DFT results

Compound & Space group & Case & Method & Remark & Result \\
\hline
Hf$_{2}$CoNiSi$_{4}$ & No. 6 & - & TASK & - & electronic DOS in a window of about ±0.4 eV centered on the Fermi energy 0.297 states/eV per atom \\
TiCoIr & No. 74 & - & revTPSS & doubtful: it includes the strain energy of another functional's geometry & E$_{mix}$ (ref. TiCo$_{2}$ and TiIr$_{2}$, both Fd$\bar{3}$m) -94.21 meV atom⁻¹ \\
Zr$_{6}$TiC$_{7}$ & No. 166 & neutral carbon vacancy (VC) (site 3 of 4), 42-atom host supercell & DFT (r2SCAN) & - & mean radial displacement of the defect's first coordination shell (positive outward) 0.107 Å; largest atomic shift in the host crystal 0.107 Å \\
BaAl$_{2}$Si$_{2}$ & No. 139 & (1 0 1) face, 4.0-Å-thick slab & DFT (r2SCAN) & doubtful: it includes the strain energy of another functional's geometry & surface energy σ 0.9 J m⁻² \\
14H-lead iodide & - & free-standing 2D crystal, 4-layer stack & r2SCAN+rVV10 & - & cleavage energy 0.2 J m⁻² \\
RbLiO & No. 62 & (1 1 0) face, 9.2-Å-thick slab & DFT (LDA) & - & calculated lowest direct bandgap 1.122 eV \\
Pt2Se3Te & - & neutral Pt vacancy (next to 5 Se and 1 Te) in a sheet, 24-atom cell, from the pure elements & r2SCAN+D3(BJ) & doubtful: the cell, or its vacuum, may be too small for this result & formation enthalpy 3.2 eV \\
In4AsSb3 & P-1 & - & DFT (r2SCAN) & - & unit-cell edge length a 4.197 Å; unit cell dimension b 7.334 Å; c 7.405 Å \\
L12 TiPd$_{3}$ & - & (3 1 1) face, 4.7-Å-thick slab & DFT (r2SCAN) & - & WF 4.4 eV \\
GaAl$_{2}$C & No. 194 & (10$\bar{1}$0) face, 10.6-Å-thick slab & DFT (r2SCAN) & - & surface energy σ 1.4 J m⁻² \\
Mg$_{2}$ZrO$_{4}$ & No. 141 & sodium atom occupying a magnesium lattice site (NaMg), 1 out of 8 & DFT (r2SCAN) & - & total spin magnetic moment of the cell 1 μB; maximum spin magnetic moment on a single atom 0.148 μB \\
ordered Cs$_{0.5}$Rb$_{1.5}$PdSe$_{2}$ & No. 8 & - & hybrid DFT (HSE06) & - & Debye temperature Θ$_{D}$ from the average sound velocity 171.3 K \\
NbWS3Te & Pm & neutral Nb-on-W antisite, 36-atom cell & r2SCAN+SOC & - & electronic DOS in a window of about ±0.4 eV centered on the Fermi energy 0.456 states/eV per atom \\
ZrPt$_{4}$Pd & No. 63 & (0 1 0) face, 11.9-Å-thick slab & DFT (r2SCAN) & - & electronic DOS in a window of about ±0.2 eV centered on the Fermi energy 0.689 states/eV per atom \\
Mo$_{2}$GaC MAX phase & - & zinc atom occupying a gallium lattice site (ZnGa), 1 out of 8 & DFT (LDA) & - & electronic DOS in a window of about ±0.4 eV centered on the Fermi energy 0.581 states/eV per atom \\
CoPt$_{5}$ & No. 189 & - & PET-OMat-S (machine-learned potential) & - & elastic constant C$_{44}$ 35.86 GPa; ν (Hill average) 0.391; longitudinal sound velocity v$_{l}$ (polycrystalline) 3.972 km s⁻¹; v$_{t}$ (polycrystal) 1.682 km s⁻¹; Debye temperature Θ$_{D}$ from the average sound velocity 229.1 K \\